Calculated properties

| crystal | case | functional | remark | result |
|---|---|---|---|---|
| methylated amorphous SiO2 with 2.8 × 10¹⁴ Si-CH3/cm² and 1.4 × 10¹⁴ OH/cm² (SiOCH model) | reaction GeH4 → GeH3* + H* (with the H going to the surface's O, opening one of the surface's Si-O bonds), 1.45 nm² supercell | ωB97M-V//r²SCAN+rVV10 | not checked against measurements; one patch of a glass that a learned potential made; the slab may have a lower form | ΔE, separated reactants → adsorbed products, annealed surface 0.46 eV |
| the reaction CH2CC* → CHCC* + H* on Mo(321) | - | RPBE//rev-vdW-DF2 | not checked against measurements | surface reaction energy ΔE, each adsorbate in its own cell -0.51 eV |
| decomposition of surface-bound N(CH3)2 to CH3NCH2* and H* on Ru/Si-terminated CsCl-type RuSi (110) | - | r²SCAN+rVV10//rev-vdW-DF2 | not checked against measurements | surface reaction energy ΔE, each adsorbate in its own cell 0.13 eV |
| the reaction C2H5* → CH3CH* + H* on Ir(211) | - | rev-vdW-DF2 | not checked against measurements | surface reaction energy ΔE, each adsorbate in its own cell -0.52 eV |
| Ru(CH3C(O)CHC(CH2)O)* → Ru* + CH3C(O)CHC(CH2)O* on Ru(0001) | - | optB88-vdW//rev-vdW-DF2 | this method puts whole depositions too far uphill | surface reaction energy ΔE, each adsorbate in its own cell 0.04 eV |
| reaction Ru(cyclo[CCHCHCHCHCH])(chd)* → Ru(chd)* + cyclo[CCHCHCHCHCH]* on Al-terminated RuAl(100) | chd: 1,3-cyclohexadiene | RPBE//rev-vdW-DF2 | this method puts whole depositions too far uphill | surface reaction energy ΔE, each adsorbate in its own cell -0.40 eV |
| reaction Al(dmap)(CH3)2* → Al(dmap)(CH3)* + CH3* on Cu(111) | dmap: 1-dimethylamino-2-propoxide | r²SCAN+rVV10//rev-vdW-DF2 | this method puts whole depositions too far uphill | surface reaction energy ΔE, each adsorbate in its own cell -0.13 eV |
| SiOH_ad → OH_ad + Si_ad on Si-terminated Mo3Si (110) | - | optB88-vdW//rev-vdW-DF2 | not checked against measurements | surface reaction energy ΔE, each adsorbate in its own cell 0.05 eV |
| amorphous WO3 with an OH density of 4.1 nm⁻², as a model of native W oxide | reaction O-[C5H13O2Si]* + Hf(NMe2)4 → O-Hf(NMe2)3* + [C5H13O2Si]NMe2 (Hf(NMe2)4 = tetrakis(dimethylamido)hafnium) at a full inhibitor layer of trimethoxy(propyl)silane (bound by Si(nPr)(OMe)3 + H* → SiC5H13O2* + CH4O; 2.0 per nm²), 1.46 nm² supercell | r²SCAN+rVV10 | not checked against measurements; one patch of a glass that a learned potential made | ΔEr for non-interacting reactants going to non-interacting products -0.30 eV |
| Cu2O(100) with 5.6 bridging OH per nm² (a model of copper's native oxide) | reaction C4H12NOSi* + H* → C4H13NOSi at a full inhibitor layer of bis(dimethylamino)dimethylsilane (bound by SiMe2(NMe2)2 + H* → SiC4H12N* + C2H7N; 1.4 per nm²), 1.43 nm² cell | r²SCAN+rVV10 | this method missed its lab check on layers' densities and losses; its electronic state is in doubt | overall reaction energy to the desorbed, non-interacting products 3.55 eV; product desorption energy 1.75 eV |
| RhCl(CO)(ads) → RhCl(ads) + CO(ads) on Cl-covered Rh(111), initial Cl coverage 3.0 atoms nm⁻² | surface cell area 1.01 nm² | rev-vdW-DF2 | this method puts whole depositions too far uphill | surface reaction energy ΔE, each adsorbate in its own cell 0.52 eV |
| amorphous MoO3 with 4.1 OH/nm² (model of the native oxide on Mo) | reaction hexyne → C6H9* + H* (by C-H scission; hexyne = 3-hexyne), 1.46 nm² supercell | optB88-vdW//r²SCAN+rVV10 | not checked against measurements; one patch of a glass that a learned potential made | energy of the adsorbed products relative to the separated reactants -0.80 eV |
| amorphous Al2O3 surface with an OH density of 7.2 nm⁻² | reaction C2H5O* + H2 → C2H6O + H* at a full inhibitor layer of iodoethane (bound by EtI + H* → C2H5* + HI; 4.5 per nm²), 1.11 nm² supercell | HSE06-D3(BJ)//r²SCAN+rVV10 | r2SCAN+rVV10 missed its lab check on layers' densities and losses; one patch of a glass that a learned potential made; the slab has a lower form | energy of the adsorbed products relative to the separated reactants 1.42 eV; ΔEr for non-interacting reactants going to non-interacting products 1.97 eV; product desorption energy 0.55 eV |
| otherwise clean GaN(10-10) | reaction C2H5* + H* → C2H6(g) (recombinative desorption) at two bonded surface atoms (Ga-C2H5 and N-H), 1.32 nm² cell | HSE06-D3(BJ)//r²SCAN+rVV10 | not checked against measurements | energy change of reaction, final state = separated products 1.84 eV; pre-desorption reaction energy (to adsorbed products) 1.40 eV; E_des of the gaseous product 0.44 eV |
| a-CaMgSi2O6 | reaction Si-O + H2O → Si-OH + H-O of one molecule with one Si-O bond, lowest value found among bonds of this type | r²SCAN+rVV10 | this method missed its lab check on reaction energies; a learned potential made the glass; the search is unsure in glasses with a metal | reaction energy relative to the gas-phase molecule and the pristine glass (negative = exothermic) -1.07 eV |
| Si27C18O45H54 model of organosilicate glass (SiCOH) with a methyl-to-silicon ratio of 2:3 | reaction Si-CH3 + H2 → Si-H + CH4 of one molecule with one Si-CH3 bond, single site chosen for a low-energy transition state: bond length 1.84 Å, Si under attack with 3 O and 1 C neighbors, departing C with 3 H and 1 Si neighbors and angles to the bond of 110°, 111° and 112° | PBE0-D3(BJ) on r²SCAN+rVV10 geometries | the same calculation in r2SCAN+rVV10 missed its lab check on reaction energies; the glass is a bond-switching model | reaction energy (relative to the gas-phase molecule and pristine glass, by-product in the gas phase, negative if exothermic) 0.01 eV |
| loss of one H atom from adsorbed CH3C(CH2)CH3 to the Al/Co-terminated CoAl(110) surface, leaving CH3C(CH)CH3* and H* | - | rev-vdW-DF2 | not checked against measurements | surface reaction energy ΔE, each adsorbate in its own cell -0.18 eV |
| the reaction Ni(CH3N(CH2)CH2CH(CH3)O)(dmap)* → Ni(dmap)* + CH3N(CH2)CH2CH(CH3)O* on Ni-terminated δ-Ni2Si(100) (axes b < a < c) | dmap: 1-dimethylamino-2-propoxide | optB88-vdW//rev-vdW-DF2 | this method puts whole depositions too far uphill | surface reaction energy ΔE, each adsorbate in its own cell -0.97 eV |
| clean Si(001)-2×1 at an in-plane strain of +1.5% | reaction Ga (second layer) + Si (top layer) → Ga (top layer) + Si (second layer) (direct exchange between the top two layers; the two bonded atoms swap places directly, with no adatom or vacancy to help), 2.44 nm² surface cell | rev-vdW-DF2//r²SCAN+rVV10 | not checked against measurements; a bare dimer is flat rather than buckled in some state; on this stretched face a flat dimer may be lower | ΔE_rxn -0.40 eV; reaction energy for forming the product at the most favorable site found -0.52 eV |
| reaction MoBr* + H* → Mo* + HBr* on Mo/N-terminated β-Mo2N(001) | - | r²SCAN+rVV10//rev-vdW-DF2 | this method puts whole depositions too far uphill | surface reaction energy ΔE, each adsorbate in its own cell 2.65 eV |
| scission of CH3N* into CH2N* and H* on the (011) face of PtSi terminated by Si (axes b < a < c) | - | optB88-vdW//rev-vdW-DF2 | not checked against measurements; the surface itself rearranges | surface reaction energy ΔE, each adsorbate in its own cell -0.34 eV |
| CH3N* → CH2N* + H* on the Si-terminated tetragonal MoSi2(112) surface | - | optB88-vdW//rev-vdW-DF2 | not checked against measurements | surface reaction energy ΔE, each adsorbate in its own cell 0.24 eV |
| reaction Al(C2H5)3Cl* + ScCp2* → Sc(C2H5)Cp2* + Al(C2H5)2Cl* on Al/Sc-terminated Al3Sc(111) | - | RPBE//rev-vdW-DF2 | this method puts whole depositions too far uphill | surface reaction energy ΔE, each adsorbate in its own cell -0.02 eV |
| amorphous HfO2 surface with an OH density of 6.7 nm⁻² | reaction O-H* + Hf(NMe2)4 → O-Hf(NMe2)3* + HNMe2 (Hf(NMe2)4 = tetrakis(dimethylamido)hafnium) at a full inhibitor layer of (dimethylamino)trimethylsilane (bound by SiMe3(NMe2) + H* → SiC3H9* + C2H7N; 2.5 per nm²), 1.19 nm² supercell | ωB97M-V//r²SCAN+rVV10 | not checked against measurements; a surface atom is drawn up, over an unknown barrier; one patch of a glass that a learned potential made | energy of the adsorbed products relative to the separated reactants -0.68 eV; ΔEr for non-interacting reactants going to non-interacting products -0.16 eV |
| wurtzite CoO(0001) with 5.7 bridging OH per nm² (a model of cobalt's native oxide) | reaction O-H* + HfCl4 → O-HfCl3* + HCl, 1.40 nm² cell | optB88-vdW//r²SCAN+rVV10 | not checked against measurements; other bonds change too; this method nearly closes the oxide's gap | energy of the adsorbed products relative to the separated reactants -2.06 eV; ΔEr for non-interacting reactants going to non-interacting products -1.65 eV; product desorption energy 0.41 eV |
| bare TiN(100) | reaction [C4H9S]* + HfCl4 → Cl* + [C4H9S]HfCl3 at a full inhibitor layer of butanethiol (bound by BuSH → C4H9S* + ½ H2; 5.6 per nm²), 1.78 nm² cell | rev-vdW-DF2//r²SCAN+rVV10 | not checked against measurements; other bonds change too; the reference layer relaxed to a lower form | ΔEr for non-interacting reactants going to non-interacting products 1.95 eV |
| SiH3Cl* → SiH3* + Cl* on the Si-terminated tetragonal WSi2(112) surface | - | RPBE//rev-vdW-DF2 | not checked against measurements | surface reaction energy ΔE, each adsorbate in its own cell -1.30 eV |
| dissociation of adsorbed PH3 into PH2* and H* on Si-terminated CoSi2(111) | - | r²SCAN+rVV10//rev-vdW-DF2 | not checked against measurements | surface reaction energy ΔE, each adsorbate in its own cell -0.26 eV |
| bare platinum(111) | reaction MoO2Br2 → MoO2Br* + Br*, 1.07 nm² supercell | RPBE//r²SCAN+rVV10 | not checked against measurements; its electronic state is in doubt | energy of the adsorbed products relative to the separated reactants -0.17 eV |
| dissociation of adsorbed CCHCHC into adsorbed CCHCC and H on Co(0001) | - | RPBE//rev-vdW-DF2 | not checked against measurements | surface reaction energy ΔE, each adsorbate in its own cell 0.44 eV |
| amorphous Si3N4 with 4.3 NH2 and 4.3 NH per nm² | reaction N-H* + Si(nBu)(OH)3 → N-Si(nBu)(OH)2* + H2O (Si(nBu)(OH)3 = butyltrihydroxysilane), 1.16 nm² cell | ωB97M-V//r²SCAN+rVV10 | not checked against measurements; its edge-sharing tetrahedra may be unusually reactive; one patch of a glass that a learned potential made; the slab has a lower form | energy of the adsorbed products relative to the separated reactants -0.88 eV; ΔEr for non-interacting reactants going to non-interacting products -0.35 eV; product desorption energy 0.53 eV |
| AlH3Cl* -> AlH2Cl* + H* on γ-TiAl(110) with Al termination | - | RPBE//rev-vdW-DF2 | this method puts whole depositions too far uphill; a bond is so stretched that an adsorbate may be little more than its pieces | surface reaction energy ΔE, each adsorbate in its own cell -0.21 eV |